Computed values

Crystal, Symmetry, Functional, Remark, Enthalpy of mixing ΔH_mix from the Pmma end members NbPt and NbNi [meV per atom]
Nb4Ni3Pt, Fmm2, PET-OMat-S (machine-learned potential), doubtful: the cell and its end members may not have kept one structure, 12.10
Nb2NiPt, C2/m, PET-OMat-S (machine-learned potential), doubtful: the cell and its end members may not have kept one structure, 9.257